Calculated properties

trigonal KNiGaF₆ (space group #149), magnetic configuration: parallel by r2SCAN => magnetic moment 0.2 μB per atom